DFT results

Within DFT-r2SCAN, Cu2ZnGa (space group No. 225) is found to have a real permittivity ε′ at 633 nm of -3.9 and an imaginary dielectric function ε_2(633 nm) of 29.

BiSbTe (space group No. 62) was studied in r²SCAN+rVV10, where its real permittivity ε′ at 633 nm equals 7.4 and its imaginary dielectric function ε_2(633 nm) equals 30.